| Crystal | Symmetry | Case | Theory | Theoretical band gap [eV] |
|---|---|---|---|---|
| Al4 In1 Rh5(101) | P4/mmm, No. 123 | 8.7 Å thick | r2SCAN+D3(BJ)-ATM | 0.00 |
| Al1 Ba1 Ge1 Zn2(100) | I4mm, No. 107 | 8.9 Å thick | HISS+SOC | 0.00 |
| O1 Se3 Si2 | C2/m, No. 12 | - | rVV10 | 1.70 |
| Cr1 Hf1 N4 Ti3 | Cm, No. 8 | - | HSE03 | 0.00 |